DFT results

Compound, Symmetry, Case, Method, Magnetic moment [μ_B/atom]
Ti2FeAl3, P63/mmc, "(10-10) surface, 4.4 Å film", PBEsol+SOC, 0.24
PtCoNi6, Pmm2, -, revTPSS, 0.78
hexagonal VSe2, P-6m2, "atomically thin sheet, 4 layers", r2SCAN+D3(BJ), 0.33
V4Rh5, I4/mmm, "(110) surface, 11.3 Å film", r2SCAN, 0.47